Calculated properties

r2SCAN+rVV10 gives CaSn2Bi2 (R-3m) an interband ε2 at 3 eV of 25 and an interband ε2 at 5 eV of 2.3.

r²SCAN predicts that CaSbS3 (Pnma) has an interband ε2 at 0.5 eV of 14, an interband ε2 at 0.75 eV of 15, an interband ε2 at 1 eV of 7.6, an interband ε2 at 1.25 eV of 2.7, an interband ε2 at 1.5 eV of 3.6 and an interband ε2 at 2 eV of 9.7.

r²SCAN gives ScHfCo2 (P4/mmm) an interband ε2 at 3 eV of 19 and an interband ε2 at 5 eV of 12.

r²SCAN gives ZnSc6S5 (C2/m) an interband ε2 at 3 eV of 4.7 and an interband ε2 at 5 eV of 5.9.

r2SCAN+rVV10 predicts that Ag2AsSe2S (Cmc21) has an interband ε2 at 3 eV of 8.2 and an interband ε2 at 5 eV of 5.8.

r²SCAN gives Sr5Zn4In (P4/mmm) an interband ε2 at 3 eV of 4.1 and an interband ε2 at 5 eV of 4.8.

r²SCAN gives Ni7Ge4 (Imm2) an interband ε2 at 3 eV of 9.2 and an interband ε2 at 5 eV of 13.

r²SCAN gives Ba2CaAlSn2 (Ibam) an interband ε2 at 0.5 eV of 33, an interband ε2 at 0.75 eV of 8.3, an interband ε2 at 1 eV of 9.7, an interband ε2 at 1.25 eV of 13, an interband ε2 at 1.5 eV of 10 and an interband ε2 at 2 eV of 18.

r²SCAN predicts that Ba2MgIn (Fm-3m) has an interband ε2 at 0.5 eV of 27, an interband ε2 at 0.75 eV of 46, an interband ε2 at 1 eV of 18, an interband ε2 at 1.25 eV of 15, an interband ε2 at 1.5 eV of 16 and an interband ε2 at 2 eV of 18.

r²SCAN gives SrPt4Ge2 (P42/mnm) an interband ε2 at 0.5 eV of 55, an interband ε2 at 0.75 eV of 40, an interband ε2 at 1 eV of 32, an interband ε2 at 1.25 eV of 21, an interband ε2 at 1.5 eV of 24 and an interband ε2 at 2 eV of 23.

r²SCAN gives Y3Rh8Zn (R3m) an interband ε2 at 3 eV of 13 and an interband ε2 at 5 eV of 7.8.

r²SCAN gives Sr2Pd6AlP (R-3m) an interband ε2 at 0.5 eV of 47, an interband ε2 at 0.75 eV of 48, an interband ε2 at 1 eV of 38, an interband ε2 at 1.25 eV of 27, an interband ε2 at 1.5 eV of 22 and an interband ε2 at 2 eV of 16.